- orthorhombic Fe4Pt5Ni7 (space group Cmm2, #35): DFT (PBE) near-Fermi-level density of states (DOS, window half-width ≈ 0.4 eV) 0.933 states/eV per atom, spin polarisation near the Fermi level -48.68 %, highest spin magnetic moment among all atomic sites 3.045 Bohr magnetons
- Y2TaNbO8 (space group C2), neutral O vacancy (site 1 of 4), 24-atom cell, from the pure elements: r2SCAN meta-GGA E_f 6.19 eV
- orthorhombic SnSi3CGe3 (space group Pmm2, #25), neutral Si antisite on the Sn site, 32-atom cell: DFT-LDA near-Fermi-level density of states (DOS, window half-width ≈ 0.4 eV) 0.138 states/eV per atom
- orthorhombic TaW2(001) (space group Fmmm, #69), 20.4 Å film: optB86b-vdW work function 5.02 eV
- Mn (space group Fm-3m), (110) surface, 12.4 Å film: DFT (PBEsol) (remark: doubtful) work function 4.43 eV [experiment: Mn (I-43m): work function 4.1 eV (photoelectric)]
- GaAlNP (space group R3m), (11-20) surface, 7.1 Å film: WC valence band maximum below the vacuum level 5.43 eV
- GeSi3 (space group R-3m), neutral Si vacancy (next to 3 Ge and 1 Si), 32-atom cell, Ge-rich: MS2 (remark: doubtful: it includes the strain energy of another functional's geometry) E_f 3.09 eV
- cubic V2WTi(110) (space group Fm-3m, #225), 4.3 Å film: DFT (PBE) work function 4.41 eV
- InPb, thin film exposing the (010) face, about 10 Å thick ({110} on the underlying cubic axes), with Sn for the outermost In: DFT (PBEsol) average nearest-neighbor distance 3.151 Å, thickness d from the bottommost to the topmost atom 8.237 Å, substituent–host NN distance in the slab 3.074 Å
- Bi2InSbTe6 (space group Pm), sheet, 2 layers: HSE06 hybrid DFT (remark: doubtful) electron affinity (EA) 4.71 eV
- rhombohedral Cu3VSe3S (space group R3m, #160): DFT-LDA calculated band gap 0.78 eV
- triclinic SnSeS (space group P1, #1): PBE+D3(BJ) formation energy per atom -0.44 eV atom⁻¹